formula & symmetry & case & method & remark & result \\
\hline
Ta$_{2}$AlC & P6$_{3}$/mmc & Cl at a vacancy trap on the Ta sublattice, 3 Al and 1 Ta around the Cl atom, energy to form the vacancy counted, Cl$_{2}$ gas as the Cl source, removed Ta placed in a pure Ta reservoir & PBEsol on rescaled r2SCAN geometries & not checked against measurements & dissolution energy neglecting zero-point vibrations 3.98 eV; energy of solution corrected for zero-point vibrations using r2SCAN frequencies 4.01 eV \\
TaN (tantalum nitride) & P$\bar{6}$m2 & Pd substituting for N (Pd$_\text{N}$) & DFT (r2SCAN) & not checked against measurements & E$_{sol}$(Pd) vs. bulk Pd and N$_{2}$ 10.31 eV \\